Calculated properties

We ran r2SCAN+U on manganese trifluoride in P2$_1$/c and found that its ΔH$_f$ is -2.72 eV atom⁻¹. Measurements on MnF3 (C2/c) find a formation enthalpy of -1071.1 kJ/mol (298 K). We ran DFT-r2SCAN on VIr$_2$Pd in Ama2 and found that its ρλ figure of merit along the worst transport axis is 19.2 ×10⁻¹⁶ Ω m². When SrPb$_2$Br$_6$·5H$_2$O in C2/c is calculated with DFT-HSE06, the computed minimum direct band gap is 4.59 eV, the computed band gap including spin-orbit coupling is 3.74 eV and the computed direct gap E$_g$,dir with spin-orbit coupling included is 3.83 eV. We ran r2SCAN+rVV10 on Sr$_2$ZnO$_2$IBr in I4mm and found that its energy above the convex hull is 14 meV per atom, its cohesive energy of the solid is 4.34 eV atom⁻¹, its theoretical density is 5.31 g cm⁻³ and its spin-orbit-corrected formation energy per atom is -2.302 eV atom⁻¹. We ran DFT-r2SCAN on La$_6$AgAl$_5$ in Cmmm and found that its reflectance at a wavelength of 450 nm is 65 %, its reflectance at a wavelength of 550 nm is 56 %, its reflectance at a wavelength of 633 nm is 57 % and its reflectance at a wavelength of 650 nm is 58 %. We ran DFT-r2SCAN on Ba$_3$Mg$_9$Ag$_2$ in Immm and found that its computed bandgap is 0.00 eV. We ran DFT-r2SCAN on FeGa$_2$Se$_2$S$_2$ in C2 and found that its Pugh's ductility index (B/G) is 1.74, its longitudinal speed of sound is 4.27 km s⁻¹, its shear sound velocity is 2.44 km s⁻¹, its Debye velocity is 2.71 km s⁻¹, its T$_D$ is 284 K and its lower limit of lattice thermal conductivity is 0.63 W m⁻¹ K⁻¹. When Zr$_5$Nb$_2$ in I4/mmm is calculated with DFT-r2SCAN, the Zr-4d N(E$_F$) per eV per Zr atom is 1.32 and the Nb-4d N(E$_F$) per eV per Nb atom is 1.03. We ran DFT-r2SCAN on CoAu$_5$ in P4/mmm and found that its bulk modulus B$_0$ is 152 GPa. When Ti3GaN in Pm-3m is calculated with DFT-r2SCAN, the unscreened intraband plasma energy is 1.90 eV, the energy of the lowest-lying plasmon is 16.25 eV, the fraction of incident sunlight absorbed by an opaque specimen is 47 %, the luminous transmittance of a 10 nm thick film is 17 % and the interband ε$_2$ averaged over 800–2500 nm is 29. We ran DFT-r2SCAN on Fe$_2$Co in P-3m1 and found that its net magnetization is 2.48 T and its spin polarization at the Fermi level is -26 %. Experiment gives Fe2Co (phase not stated) a saturation magnetisation of 2.43 T (298 K, saturation induction, approximate composition). We ran r2SCAN+U on Sr2BiPuO6 in C2/m and found that its maximum local spin magnetic moment μ$_{spin}$ within a sphere is 2.84 Bohr magnetons.